crystal & space group & method & remark & magnetic moment [μB per atom] \\
\hline
monoclinic TaTi$_5$ZrGdBa$_8$O$_{24}$ & Cm, no. 8 & DFT (r2SCAN) & the magnetic order is undecided & 0.17 \\
tetragonal Be$_3$Zn$_2$CdHg$_2$Te$_8$ & P$\bar{4}$, no. 81 & r2SCAN+rVV10 & - & 0.00 \\
rhombohedral Si$_2$AsH$_4$ & R$\bar{3}$, no. 148 & DFT (r2SCAN) & - & 0.00 \\
orthorhombic Ga$_2$Zn$_3$IrNi$_6$ & Pmmm, no. 47 & DFT (r2SCAN) & - & 0.00 \\
tetragonal PrSbTe & P4/nmm, no. 129 & DFT (r2SCAN) & 4f moments left out & 0.00 \\
triclinic Sn$_3$Ti$_4$CaO$_{12}$ & P$\bar{1}$, no. 2 & DFT (PBEsol) & - & 0.00 \\
orthorhombic Ni$_4$Bi$_7$AsO$_{24}$ & Cmme, no. 67 & r2SCAN+U & the magnetic order is undecided & 0.00 \\
tetragonal MgCu$_2$GeTe$_4$ & I$\bar{4}$2m, no. 121 & r2SCAN+rVV10 & - & 0.00 \\
monoclinic LiSi$_8$As$_3$ & P2$_1$/m, no. 11 & DFT (r2SCAN) & - & 0.00 \\
hexagonal ZrO$_2$ & P$\bar{6}$2m, no. 189 & DFT (r2SCAN) & - & 0.00 \\
tetragonal AlAuZn$_2$Te$_4$ & I$\bar{4}$2m, no. 121 & DFT (r2SCAN) & - & 0.00 \\
SnS & P2/c & r2SCAN+rVV10 & - & 0.00 \\
monoclinic Ga$_{16}$In$_8$PN$_{23}$ & Pm, no. 6 & hybrid DFT (HSE06) & - & 0.00 \\
rhombohedral Ir$_3$Os$_3$Re & R3m, no. 160 & DFT (r2SCAN) & - & 0.00 \\
tetragonal La$_2$O$_2$Te & I4/mmm, no. 139 & HSEsol & - & 0.00 \\
tetragonal SnGa$_4$Sb$_2$Te & I$\bar{4}$2m, no. 121 & r2SCAN+rVV10 & - & 0.00 \\